{"formula": "NH₂/H-terminated Si(100)-(2×1) (one of each per dimer, all NH₂ on the same side of the dimer row)", "case": "band of the scissor of NH2 bonded to Si (3 modes per cell) at the reacting site after the step N-H* + MoO2Cl2 → N-MoO2Cl* + HCl, supercell cross-section 1.2 nm²", "xc": "r2SCAN+rVV10", "remark": "the product may have lower forms", "harmonic band position averaged over modes with intensities as weights [1/cm]": 1563, "harmonic vibrational frequency upon H-to-D isotopic substitution [1/cm]": 1161}
{"formula": "asymmetric Σ3 [11̄0] tilt boundary with (445̄) and (2̄2̄7) boundary planes in IrAl with the CsCl structure", "xc": "r²SCAN", "radius of the largest sphere that contains no nucleus [Å]": 2.42}
{"formula": "C₂H₆ adsorbed on the fluorinated wurtzite ZnO(101̄0) surface with a surface F density of 11.9 nm⁻²", "case": "undissociated, 0.75 molecules/nm²", "xc": "r2SCAN+rVV10", "remark": "the surface is metastable, as it has a lower form", "E_def,surf [eV]": 0.01, "E(adsorbate in adsorbed geometry) − E(relaxed free adsorbate) [eV]": 0.00, "interaction energy (E_int) of the distorted fragments, adsorbate and surface [eV]": -0.31, "nonlocal dispersion component of E_ads [eV]": -0.19}
{"formula": "a-SiO₂ (4.1 OH/nm²)", "case": "reaction O-[C4H12NSi]* + HfCpCl3 → O-Hf(C5H5)Cl2* + [C4H12NSi]Cl (HfCpCl3 = trichloro(cyclopentadienyl)hafnium) at a full inhibitor layer of bis(dimethylamino)dimethylsilane (bound by SiMe2(NMe2)2 + H* → SiC4H12N* + C2H7N; 2.1 per nm²), less one molecule per cell,, 1.45 nm² slab cell, gas phase at 10 Pa", "xc": "transition-state theory on optB88-vdW//r2SCAN+rVV10", "remark": "not checked against measurements; one patch of a glass that a learned potential made; the reference layer relaxed to a lower form; the slab has a lower form; with estimated vibrations", "log10[k(250 °C)/s⁻¹] for the adsorbed precursor state reacting": -4.1}
{"formula": "H interstitial in amorphous In-Zn-O (In:Zn = 1:5)", "case": "in charge state +1, bonded as H–O(Zn)3 with O–Zn distances 2.02, 2.04, 2.20 Å, next O 2.25 Å from H", "xc": "r²SCAN", "remark": "a learned potential made the glass; this method's wavenumbers just missed their lab check", "harmonic O–H bond-stretching wavenumber [1/cm]": 3604, "bond length d(O-H) [Å]": 0.972, "Bader charge of H [e]": 0.57}
{"formula": "clean TiN(100) surface", "case": "reaction [C2H3O2]* + Hf(NMe2)4 → NMe2* + [C2H3O2]Hf(NMe2)3* (Hf(NMe2)4 = tetrakis(dimethylamido)hafnium) at a full inhibitor layer of acetic acid (bound by AcOH → C2H3O2* + ½ H2; 5.6 per nm²), less one molecule per cell,, simulation cell cross-section 1.78 nm²", "xc": "optB88-vdW//r2SCAN+rVV10", "remark": "not checked against measurements", "transition-state level, with the zero of energy at the separated reactants [eV]": -0.31, "energy change of reaction from isolated reactants to adsorbed products [eV]": -0.56}
{"formula": "4H-SiC", "sg": "P63mc", "case": "Li on C's site, 4H polytype, quasi-cubic (k) C site, charge +3, Li relaxed off the site, like an interstitial beside a vacancy, no free-carrier scattering, 1e20 defects/cm³", "xc": "HSE06 (partly with r2SCAN force constants) + T-matrix and Boltzmann transport", "remark": "the same calculation in r2SCAN missed its lab check on dopants that give free carriers; the defect's scattering is probably a little low; from a small supercell, whose images affect the defect strongly", "in-plane (⊥ c) lattice thermal conductivity at 300 K [W/m·K]": 180, "lattice contribution to the thermal conductivity in the c direction at 300 K [W/m·K]": 164}
{"formula": "amorphous In-Ga-Zn oxide (In:Ga:Zn = 1:1:2)", "case": "O atom (neighbours Zn at 1.92 Å (which has 4 O), Zn at 1.97 Å (6 O), In at 2.12 Å (5 O), Ga at 2.17 Å (6 O); 2.95 Å from the defect) at an O vacancy (charge 0; the missing O was bonded to 1 In, 1 Ga and 2 Zn; nearest metals Zn at 1.8 Å, Ga at 2.1 Å, In at 2.5 Å, Zn at 2.6 Å and Zn at 2.9 Å)", "xc": "r²SCAN", "remark": "not checked against measurements; a learned potential made the glass; with the core hole its sign may differ", "initial-state ΔBE(O 1s) vs. the O mean in the defect-free film [eV]": -0.26, "defect-induced initial-state shift in the O 1s binding energy of the same atom [eV]": 0.46}
{"formula": "gas-phase reaction CuO → Cu + O", "xc": "optB88-vdW//PBE0-D3(BJ)", "remark": "not checked against measurements", "ΔH_rxn at 298 K [kJ mol⁻¹]": 330.2}
{"formula": "polar orthorhombic Hf₀.₅Zr₀.₅O₂ (space group 29) with cation-site Gd at 6.25% and compensating O vacancies on 1.56% of the O sublattice", "case": "(111)-oriented film at 0% epitaxial strain, biaxial, one Hf₁₅Zr₁₅Gd₂O₆₃ special quasirandom structure, uniform switching through the Pbcm phase, oxygen ions passing through the cation planes", "xc": "GGA-PBEsol", "remark": "not checked against measurements", "energy barrier for polarization reversal [meV per formula unit]": 145.6, "energy difference between the reversed and initial states at fixed dopant positions [meV per formula unit]": 3.7, "½ΔP on switching, c-axis component [μC/cm2]": 66.2}
{"formula": "SiBrI* → SiI* + Br* on the Si-terminated C54-TiSi₂(111) surface", "xc": "RPBE//rev-vdW-DF2", "remark": "not checked against measurements", "reaction energy with each species adsorbed separately [eV]": 0.05}
{"formula": "interstitial Pb impurity in hydrogenated silicon carbonitride dielectric (amorphous SiCN:H, [H] = 39 at.%)", "case": "in the +1 charge state, mean over the most stable site of each cell", "xc": "r²SCAN", "remark": "this method missed its lab check; the glass is a bond-switching model; charge or spin leaves the guest in some cells", "shortest Pb–X distance (X = any atom) [Å]": 2.42}
{"formula": "gaseous RhMeF2", "case": "name: difluoro(methyl)rhodium", "xc": "ωB97M-V//ωB97X-D3(BJ)", "remark": "the singlet is spin-contaminated, so the true gap is probably about twice this", "E(singlet) − E(triplet) [eV]": 0.35}
{"formula": "freestanding (1̄01)-oriented monoclinic Hf₀.₅Zr₀.₅O₂ (P21/c) thin film with a thickness of 8 cation layers", "case": "Hf planes alternating with Zr planes, H₂O coverage: 5 per 35 Å² cell on each face", "xc": "r2SCAN+rVV10", "remark": "not checked against measurements", "average Bader charge of surface H₂O not bonded to any cation [e]": -0.01, "mean d(M–H₂O) for surface H₂O bonded to 1 cation [Å]": 2.30, "average Bader charge of surface H₂O bonded to 1 cation [e]": -0.01}
{"formula": "amorphous-phase InGaZnO₄", "case": "reaction Ga-O + HF → Ga-F + H-O of one molecule with one Ga-O bond, one scissile bond of 1.89 Å chosen for a low-energy product, 5 O around the attacked Ga, 2 Ga and 1 Zn around the leaving O at 96° and 149° to the scissile bond", "xc": "rev-vdW-DF2 on r2SCAN+rVV10 geometries", "remark": "the same calculation in r2SCAN+rVV10 missed its lab check on reaction energies; a learned potential made the glass; other bonds change too; the search is unsure in glasses with a metal; the molecule falls apart with no barrier; the attacked bond doesn't fully break", "reaction energy relative to the gas-phase molecule and the pristine glass (negative = exothermic) [eV]": -1.05}
{"formula": "gaseous SbOF2⁺", "case": "triplet, cation of: difluorooxoantimony", "xc": "ωB97X-D3(BJ)", "remark": "a ground state's spin is unsure", "harm. freq. (mode 1/6, ascending) [1/cm]": 100, "harm. freq. (mode 2/6, ascending) [1/cm]": 118, "harm. freq. (mode 3/6, ascending) [1/cm]": 222, "harm. freq. (mode 4/6, ascending) [1/cm]": 234, "harm. freq. (mode 5/6, ascending) [1/cm]": 716, "harm. freq. (mode 6/6, ascending) [1/cm]": 730}
{"formula": "sinoite (disilicon dinitride oxide)", "case": "missing N atom, charge -2, spin 1/2, about C1 symmetry, nucleus: N with 3 Si at 1.68 to 1.88 Å, 1.88 Å from the atom with the most spin", "xc": "HSE", "¹⁴N HFC principal value A_ii (lowest in magnitude) [MHz]": 37.7, "¹⁴N A-tensor eigenvalue of intermediate magnitude [MHz]": 38.2, "principal ¹⁴N hyperfine coupling constant of largest magnitude [MHz]": 43.1, "core contribution to A_iso(¹⁴N) [MHz]": -0.75}
{"formula": "β-Si3N4(0001) with 6.0 NH2 and 6.0 NH per nm²", "case": "Mg atom (in C5H5Mg; bonded to 2 C, and to 3 N of the surface) of the adsorbed product of the step N-H* + MgCp2 → N-Mg(C5H5)* + CpH, coverage 0.67 per nm²", "xc": "r2SCAN+rVV10", "remark": "the product may have lower forms", "min. Mg-C bond distance [Å]": 2.33, "length of the longest magnesium–carbon bond [Å]": 2.38, "shortest Mg(adsorbate)–N(surface) bond length [Å]": 2.00, "Mg-N bond length to surface (max) [Å]": 2.28, "height along the surface normal, measured from the adsorbate-free slab's topmost heavy atom [Å]": 0.1}
{"formula": "P21/c ZrO₂ with 18.8% of the cations replaced by Fe, charge-balanced by O vacancies at 4.69% site concentration", "case": "σ = 0, single SQS configuration, Zr₂₆Fe₆O₆₁", "xc": "r2SCAN+rVV10", "remark": "an electronic state is unsure", "monoclinic angle [degrees]": 99.4, "V per cation [Å³]": 34.47, "net spin moment per supercell from a spin-parallel start [μB]": 30}
{"formula": "electron-impact ion-pair formation from gas-phase RhBr(CO)₂ giving Rh(CO)₂⁺ and Br⁻", "xc": "CCSD(T)//ωB97X-D3(BJ)", "remark": "not checked against measurements; a ground state's spin is unsure", "thermochemical reaction threshold ΔE(0 K) [eV]": 7.77}
{"formula": "gas-phase reaction ZrCl2(NMe2)2 → ZrCl2(NMe2) + NMe2", "xc": "a collision-limit estimate on ωB97M(2)//PBE0-D3(BJ)", "remark": "not checked against measurements", "log10 k_∞ (s⁻¹), upper bound, 200 °C": -22.3, "log10 k_∞ (s⁻¹), upper bound, 300 °C": -15.0, "log10 k_∞ (s⁻¹), upper bound, 400 °C": -10.0}
{"formula": "the gas-phase dissociative electron attachment e⁻ + MoF → Mo + F⁻", "xc": "B2GP-PLYP-D3(BJ)//ωB97X-D3(BJ)", "remark": "not checked against measurements", "thermochemical reaction threshold ΔE(0 K) [eV]": 1.48}
{"formula": "two-atom system of uncharged He and Hg in free space", "case": "pair energy minus the sum of the isolated-atom energies, lowest state found", "xc": "scalar-relativistic CCSD(T)", "remark": "not checked against measurements", "two-body interaction energy at 0.8 Å separation [eV]": 59.85, "two-body interaction energy at 0.9 Å separation [eV]": 38.82, "two-body interaction energy at 1 Å separation [eV]": 25.69, "two-body interaction energy at 1.1 Å separation [eV]": 17.32, "two-body interaction energy at 1.2 Å separation [eV]": 11.90, "two-body interaction energy at 1.3 Å separation [eV]": 8.339}
{"formula": "dissociative electron ionisation of an isolated ReOCl molecule giving neutral ReCl, O⁺ and 2 outgoing electrons", "xc": "CCSD(T)//ωB97X-D3(BJ)", "remark": "not checked against measurements; some of this molecule's thresholds have a large triples correction; a ground state's spin is unsure", "thermochemical reaction threshold ΔE(0 K) [eV]": 20.12}
{"formula": "the gas-phase reaction SiClI3 → SiClI + I2", "xc": "ωB97M-V", "remark": "spin-contaminated", "modulus of the imaginary harmonic frequency of the transition structure [1/cm]": 143, "shortest Si-I distance in the transition state (breaking bond) [Å]": 2.610, "longest Si-I distance in the transition state (breaking bond) [Å]": 3.107, "length of the forming I-I bond at the TS [Å]": 3.21}
{"formula": "amorphous Ga-Zn oxide (Ga:Zn = 1:2)", "case": "O atom (neighbours Ga at 1.87 Å (which has 4 O), Ga at 1.88 Å (4 O), Ga at 1.99 Å (4 O); 2.62 Å from the defect) at an O vacancy (charge +1; the missing O was bonded to 1 Ga and 2 Zn; nearest metals Ga at 1.8 Å, Zn at 2.1 Å, Zn at 2.3 Å, Zn at 3.2 Å and Ga at 3.4 Å)", "xc": "r²SCAN", "remark": "a learned potential made the glass; it may ionize in a larger cell; this form is never the stable one in HSE06", "local s spin magnetization inside the PAW sphere [electrons]": 0.012, "p-orbital spin population in the atom's PAW sphere [electrons]": 0.046}
{"formula": "CaF2", "sg": "Fm-3m", "case": "interstitial F, charge -1, atom: F with 8 F at 2.50 to 2.51 Å and 6 Ca at 2.59 Å, part of the defect", "xc": "r²SCAN", "net Bader charge on F in the ground state [e]": -0.84, "Bader charge difference Δq of F (defective minus pristine crystal) [e]": 0.01}
{"formula": "wurtzite GaN", "sg": "P63mc", "case": "Co on Ga's site, charge -1, spin 3/2, about C3v symmetry, nucleus: Co with 4 N at 2.02 to 2.03 Å, part of the defect and with the most spin", "xc": "r2SCAN on HSE06 geometries", "remark": "transition-metal guests' couplings missed their lab check; the orbital term is left out, and may be large; in a test radical the isotropic part was over 25% off the all-electron value", "one-third of the trace of the ⁵⁹Co hyperfine tensor [MHz]": -96.9, "⁵⁹Co dipolar hyperfine term A_dip (A_∥ = A_iso + 2A_dip) [MHz]": -2.40}
{"formula": "monoclinic InAl₇N₈", "sg": "Cm", "case": "Gd at the In position, ordered alloy", "xc": "DD-RSH-CAM", "distance between Gd and its nearest neighbor N in the +2 charge state [Å]": 2.16, "Gd displacement from the ideal lattice site, charge state +2 [Å]": 0.14, "distance between Gd and its nearest neighbor N in the +1 charge state [Å]": 2.16, "Gd displacement from the ideal lattice site, charge state +1 [Å]": 0.15, "distance between Gd and its nearest neighbor N in the 0 charge state [Å]": 2.17, "Gd displacement from the ideal lattice site, charge state 0 [Å]": 0.03}
{"formula": "GaN (101̄0) (clean surface, in-plane strain −3.0%)", "case": "neutral C atom on N's site, periodic surface cell, 1.24 nm²", "xc": "r2SCAN+rVV10", "mean C–host bond length ⟨d⟩ at a site in the outermost atomic layer [Å]": 1.91, "mean distance from C in the second atomic layer to its bonded host neighbours [Å]": 1.91, "average bond length between C in the third atomic layer and its host neighbors [Å]": 1.96, "mean length of the C atom's bonds to the host (in the fourth atomic layer) [Å]": 1.92, "mean C-host bond distance (C in the 6th atomic layer) [Å]": 1.94}
{"formula": "gas-phase dissociation SnH(OMe)⁺ → SnH + OCH3⁺ (rearranged)", "xc": "ωB97M-V//ωB97X-D3(BJ)", "remark": "not checked against measurements", "E_diss at 0 K [eV]": 1.80}
{"formula": "amorphous oxide with a metal composition of In:Ga:Zn = 1:4:1", "case": "O atom (bonded to 3 Ga at 1.85 to 1.92 Å), sample 1, generated by quenching, no defect introduced", "xc": "HSE06 on r2SCAN geometries", "remark": "such values missed their lab check; a learned potential made the glass", "¹⁷O quadrupolar coupling constant C_Q [MHz]": 6.03}